{"formula": "C3H15Mo3N3S4", "sg": "P-1", "xc": "r2SCAN+rVV10", "average Bader volume per N atom [Å^3]": 12.4, "average Bader volume per H atom [Å^3]": 5.5, "average Bader volume per Mo atom [Å^3]": 12.9, "average Bader volume per C atom [Å^3]": 9.3, "average Bader volume per S atom [Å^3]": 28.7}
{"formula": "C22H12S2", "sg": "P2_1", "xc": "r2SCAN+rVV10", "average Bader volume per C atom [Å^3]": 10.8, "average Bader volume per H atom [Å^3]": 6.5, "average Bader volume per S atom [Å^3]": 23.7}
{"formula": "Ti4NbCo3", "sg": "Pmmm", "xc": "r²SCAN", "average Bader volume per Ti atom [Å^3]": 10.5, "average Bader volume per Nb atom [Å^3]": 19.7, "average Bader volume per Co atom [Å^3]": 17.4}
{"formula": "ScMg3Zn4", "sg": "I4/mmm", "xc": "r²SCAN", "average Bader volume per Sc atom [Å^3]": 12.2, "average Bader volume per Mg atom [Å^3]": 6.4, "average Bader volume per Zn atom [Å^3]": 27.2}
{"formula": "LaPS4", "sg": "I4_1/acd", "xc": "r2SCAN+rVV10", "average Bader volume per La atom [Å^3]": 21.0, "average Bader volume per P atom [Å^3]": 10.0, "average Bader volume per S atom [Å^3]": 29.1}
{"formula": "Pd8SnBi2", "sg": "C2/m", "xc": "r²SCAN", "average Bader volume per Pd atom [Å^3]": 16.9, "average Bader volume per Sn atom [Å^3]": 15.9, "average Bader volume per Bi atom [Å^3]": 20.1}
{"formula": "Ge2WF8", "sg": "P-1", "xc": "r2SCAN+U+rVV10", "average Bader volume per Ge atom [Å^3]": 18.0, "average Bader volume per W atom [Å^3]": 11.3, "average Bader volume per F atom [Å^3]": 14.0}
{"formula": "Pt12Si5", "sg": "I4/m", "xc": "r²SCAN", "average Bader volume per Pt atom [Å^3]": 17.5, "average Bader volume per Si atom [Å^3]": 8.1}
{"formula": "DyZn", "sg": "Pm-3m", "xc": "r²SCAN", "average Bader volume per Dy atom [Å^3]": 18.9, "average Bader volume per Zn atom [Å^3]": 25.6}
{"formula": "Pr2Ni7P4", "sg": "Pmn2_1", "xc": "r²SCAN", "average Bader volume per Pr atom [Å^3]": 18.8, "average Bader volume per Ni atom [Å^3]": 11.8, "average Bader volume per P atom [Å^3]": 15.9}
{"formula": "C2H6CuISe", "sg": "P2_1/c", "xc": "r2SCAN+rVV10", "average Bader volume per Cu atom [Å^3]": 15.3, "average Bader volume per C atom [Å^3]": 11.4, "average Bader volume per H atom [Å^3]": 6.4, "average Bader volume per Se atom [Å^3]": 22.6, "average Bader volume per I atom [Å^3]": 45.7}
{"formula": "KPbTaSe4", "sg": "P2_1/m", "xc": "r2SCAN+rVV10", "average Bader volume per K atom [Å^3]": 22.1, "average Bader volume per Pb atom [Å^3]": 25.9, "average Bader volume per Ta atom [Å^3]": 15.7, "average Bader volume per Se atom [Å^3]": 38.0}
{"formula": "Zn4MnO5", "sg": "Cm", "xc": "r2SCAN+U", "average Bader volume per Zn atom [Å^3]": 10.6, "average Bader volume per Mn atom [Å^3]": 11.6, "average Bader volume per O atom [Å^3]": 13.4}
{"formula": "silicon pyrophosphate", "sg": "P-1", "xc": "r²SCAN", "average Bader volume per Si atom [Å^3]": 2.5, "average Bader volume per P atom [Å^3]": 2.7, "average Bader volume per O atom [Å^3]": 14.1}
{"formula": "Zr3NbIn2", "sg": "Cmmm", "xc": "r²SCAN", "average Bader volume per Zr atom [Å^3]": 17.8, "average Bader volume per Nb atom [Å^3]": 23.6, "average Bader volume per In atom [Å^3]": 26.1}
{"formula": "La2Pd2Sb", "sg": "P4/mbm", "xc": "r²SCAN", "average Bader volume per La atom [Å^3]": 22.1, "average Bader volume per Pd atom [Å^3]": 23.6, "average Bader volume per Sb atom [Å^3]": 32.2}
{"formula": "SrGeTe3", "sg": "P2_1/c", "xc": "r2SCAN+rVV10", "average Bader volume per Sr atom [Å^3]": 21.2, "average Bader volume per Ge atom [Å^3]": 20.6, "average Bader volume per Te atom [Å^3]": 46.0}
{"formula": "Y3Te4", "sg": "C2/m", "xc": "r2SCAN+rVV10", "average Bader volume per Y atom [Å^3]": 16.6, "average Bader volume per Te atom [Å^3]": 44.3}
{"formula": "MnNi5Al4", "sg": "P4/mmm", "xc": "r²SCAN", "average Bader volume per Mn atom [Å^3]": 11.0, "average Bader volume per Ni atom [Å^3]": 16.9, "average Bader volume per Al atom [Å^3]": 5.8}
{"formula": "Ba2InF8", "sg": "C2/m", "xc": "r²SCAN", "average Bader volume per Ba atom [Å^3]": 22.9, "average Bader volume per In atom [Å^3]": 11.0, "average Bader volume per F atom [Å^3]": 13.8}
{"formula": "HfZrIr2", "sg": "Cmcm", "xc": "r²SCAN", "average Bader volume per Hf atom [Å^3]": 13.4, "average Bader volume per Zr atom [Å^3]": 11.8, "average Bader volume per Ir atom [Å^3]": 23.5}
{"formula": "K4Pb9", "sg": "P2_1/m", "xc": "r²SCAN", "average Bader volume per K atom [Å^3]": 26.3, "average Bader volume per Pb atom [Å^3]": 45.3}
{"formula": "Fr2Pt3S4", "sg": "Fmmm", "xc": "r2SCAN+rVV10", "average Bader volume per Fr atom [Å^3]": 39.2, "average Bader volume per Pt atom [Å^3]": 21.0, "average Bader volume per S atom [Å^3]": 25.6}
{"formula": "Zr5Al2C3", "sg": "R-3m", "xc": "r²SCAN", "average Bader volume per Zr atom [Å^3]": 13.9, "average Bader volume per Al atom [Å^3]": 26.3, "average Bader volume per C atom [Å^3]": 14.6}
{"formula": "rock salt zirconium carbide", "xc": "r²SCAN", "average Bader volume per Zr atom [Å^3]": 11.5, "average Bader volume per C atom [Å^3]": 14.6}
{"formula": "SrRhSn2", "sg": "Cmcm", "xc": "r²SCAN", "average Bader volume per Sr atom [Å^3]": 19.7, "average Bader volume per Rh atom [Å^3]": 23.4, "average Bader volume per Sn atom [Å^3]": 27.4}
{"formula": "Ba6RhPt2Ag", "sg": "R3", "xc": "r²SCAN", "average Bader volume per Ba atom [Å^3]": 36.4, "average Bader volume per Rh atom [Å^3]": 43.2, "average Bader volume per Pt atom [Å^3]": 44.4, "average Bader volume per Ag atom [Å^3]": 49.7}
{"formula": "CsTlMnBr4", "sg": "P2_1/m", "xc": "r2SCAN+U+rVV10", "average Bader volume per Cs atom [Å^3]": 39.6, "average Bader volume per Tl atom [Å^3]": 31.7, "average Bader volume per Mn atom [Å^3]": 14.1, "average Bader volume per Br atom [Å^3]": 39.6}
{"formula": "SnBi3", "sg": "R-3m", "xc": "r2SCAN+rVV10", "average Bader volume per Sn atom [Å^3]": 30.7, "average Bader volume per Bi atom [Å^3]": 34.3}
{"formula": "Y2RhCu2", "sg": "C2/m", "xc": "r²SCAN", "average Bader volume per Y atom [Å^3]": 16.4, "average Bader volume per Rh atom [Å^3]": 24.1, "average Bader volume per Cu atom [Å^3]": 20.6}
{"formula": "Cu3Au8Al2", "sg": "Cmmm", "xc": "r²SCAN", "average Bader volume per Cu atom [Å^3]": 11.0, "average Bader volume per Au atom [Å^3]": 22.2, "average Bader volume per Al atom [Å^3]": 5.6}
{"formula": "ScRh4CuIn2", "sg": "P4/mmm", "xc": "r²SCAN", "average Bader volume per Sc atom [Å^3]": 9.6, "average Bader volume per Rh atom [Å^3]": 18.1, "average Bader volume per Cu atom [Å^3]": 11.8, "average Bader volume per In atom [Å^3]": 14.8}